- borophosphosilicate glass with three B and two P to 14 Si (modelled as Si28B6P4O75), reaction P-O + H2O → P-OH + H-O of one molecule with one P-O bond, at one 1.58 Å bond picked for a low transition state, with the attacked P bonded to 4 O, and the leaving O to 1 P and 1 Si at an angle of 131° to the bond, in the product: r2SCAN+rVV10 (remark: the glass is a bond-switching model) net charge on the attacked P by Bader partitioning 3.77 e, partial charge (Bader) on the leaving O -1.50 e, Bader charge of the molecule-derived O -1.42 e, partial charge (Bader) on the transferred H 0.69 e
- phosphosilicate glass with one P to eight Si (modelled as Si32P4O74), reaction P-O + H2O → P-OH + H-O of one molecule with one P-O bond, at one 1.58 Å bond picked for a low transition state and for a low product, with the attacked P bonded to 4 O, and the leaving O to 1 P and 1 Si at an angle of 147° to the bond, with the molecule beside it, before it reacts: r2SCAN+rVV10 (remark: the glass is a bond-switching model) net charge on the attacked P by Bader partitioning 3.78 e, partial charge (Bader) on the leaving O -1.60 e, Bader charge of the molecule-derived O -1.29 e, partial charge (Bader) on the transferred H 0.66 e